{"compound": "Ta2PdSe6", "space_group": "C2/m", "system": "(20-1) surface", "method": "r²SCAN+rVV10", "workfunction [eV]": 5.25}
{"compound": "WMo2Tc", "space_group": "Fm-3m", "system": "(221) surface", "method": "r²SCAN", "workfunction [eV]": 4.19}
{"compound": "Ta3Ru", "space_group": "P4/mmm", "system": "(110) surface", "method": "r²SCAN", "workfunction [eV]": 4.58}
{"compound": "(112)-oriented Pd8Pt2Ga surface", "space_group": "C2/m", "method": "r²SCAN", "workfunction [eV]": 5.19}
{"compound": "(111)-oriented MnCo2Ga4 surface", "space_group": "P4/mmm", "method": "r²SCAN", "workfunction [eV]": 4.32}
{"compound": "(001)-oriented Ca2Pr4Zn3 surface", "space_group": "I4/mmm", "method": "r²SCAN", "workfunction [eV]": 2.52}
{"compound": "(010)-oriented RhIr3O8 surface", "space_group": "Cmmm", "method": "r²SCAN", "workfunction [eV]": 6.21}
{"compound": "(114)-oriented Na4ScAs surface", "space_group": "I4/mmm", "method": "r²SCAN", "workfunction [eV]": 2.86}
{"compound": "(11-24)-oriented HfBeSi surface", "space_group": "P6_3/mmc", "method": "r²SCAN", "workfunction [eV]": 4.34}
{"compound": "(100)-oriented YThB5 surface", "space_group": "C2/c", "method": "r²SCAN", "workfunction [eV]": 4.64}
{"compound": "YB2C3", "space_group": "Cmmm", "system": "(021) surface", "method": "r²SCAN", "workfunction [eV]": 3.77}
{"compound": "(001)-oriented Ti8NbGa2SbH3 surface", "space_group": "P4/mmm", "method": "GGA-PBEsol", "workfunction [eV]": 4.03}